Computed values

Compound, Space group, Theory, Remark, Result
GaSb (110)/CuInTe2 (110) heterojunction, -, r2SCAN+rVV10 with HSE06 band edges, -, VBO (film − the substrate) 0.360 eV; CBO (film − the substrate) 0.143 eV
Li3Sb (110) covered by hexagonal La (0001), -, r2SCAN+rVV10 with HSE06 band edges, this method failed a lab check: a barrier's change between two metals on one substrate, Φ_Bn 0.206 eV; Φ_Bp 0.822 eV
V5B6, Amm2, DFT-r2SCAN, -, r²SCAN work of adhesion W_ad with MgO(001) 2.49 J m-2; W_ad/W_coh on MgO(001) (r2SCAN) 0.32
hexagonal NbN (10-12) on top of CaSe (100), -, r2SCAN+rVV10, -, shortest nearest-neighbor distance across the interface 2.39 Å; interface dipole barrier 0.975 eV
"Mg2Ge (110) on top of Ge (110), fit 3", -, r2SCAN+rVV10, -, work of separation 1.57 J m-2; shortest nearest-neighbor distance across the interface 2.47 Å; interface dipole barrier -0.719 eV
NaF (100)/KrF2 (112) heterojunction, -, r2SCAN+rVV10 with HSE06 band edges, -, VBO (film − the substrate) 1.77 eV; CBO (film − the substrate) 5.96 eV
monolayer GaS on NiAl(110), -, r2SCAN+rVV10 with HSE06 band edges, "this method failed a lab check: a barrier's change between two contacts, against spectra", Φ_Bn 1.10 eV; Φ_Bp 2.17 eV
ZnF2 (100)/CaMg2N2 (0001) heterojunction, -, r2SCAN+rVV10 with HSE06 band edges, -, VBO (film − the substrate) -4.29 eV; CBO (film − the substrate) -1.44 eV
GeSi7N16, R-3, DFT-r2SCAN, -, ΔH_f -0.52 eV/atom
1L-CdI2/1L-SnS2, -, r2SCAN+rVV10 with HSE06 band edges, this method failed a lab check: barrier for holes, VBO (bottom layer − the top layer) -0.708 eV
SnS2 (0001)/Ba5Ta4O15 (0001) heterojunction, -, r2SCAN+rVV10 with HSE06 band edges, -, VBO (film − the substrate) -1.15 eV; CBO (film − the substrate) -3.21 eV
wurtzite cadmium sulphide, -, "HSE06 with spin-orbit coupling where it matters, at 300 K", -, "m*_DOS,e (HSE06) 0.18 m_e"